formula & space group & theory & formation energy [eV/atom] \\
\hline
rhombohedral IrTe$_6$Br$_3$ & R-3c, #167 & r2SCAN+rVV10 & -0.32 \\
FrCrTe2 & R3m & r2SCAN+rVV10 & -0.76 \\
monoclinic Ca$_5$Au$_6$Ga$_4$ & Cm, #8 & r²SCAN & -0.77 \\
La6FeSn2 & Fm-3m & r²SCAN & -0.47 \\
orthorhombic Sc$_3$AlTe$_6$ & Cmc2$_1$, #36 & r2SCAN+rVV10 & -1.11 \\
monoclinic In$_4$GaS$_6$ & Cc, #9 & r2SCAN+rVV10 & -0.64 \\
orthorhombic H$_2$I$_3$ & Fdd2, #43 & r2SCAN+rVV10 & 0.09 \\
Sr2Au7In & P-4m2 & r²SCAN & -0.54 \\